With mBEEF, we obtain for LaCoSb2 (P4/nmm) a magnetic moment of 0.3 μ_B/atom.
With DFT-PBEsol, we obtain for CsHO (Cmc21) (on the lattice of FrHO) a minimum optical phonon frequency ω_min at the Γ point (imaginary modes negative) of 52.09 cm-1, a direction-averaged optical dielectric constant of 3.005 and a n_avg (long-wavelength limit, mean over directions) of 1.734.
With DFT-HSE06, we obtain for CdZn5S6 (Pmm2) a computed bandgap of 3.0 eV.
Calculations on tetragonal RbCsMgCl4 (I4mm) with PET-OMat-S (machine-learned potential) (remark: without LO-TO splitting) yield a highest Γ-point phonon frequency of 254 cm-1.